First-principles data

Formula	Symmetry	Theory	VB1–VB2 splitting [eV]
La6Sb4O12Te3	Fd-3m, cubic	DFT (r2SCAN)	1.31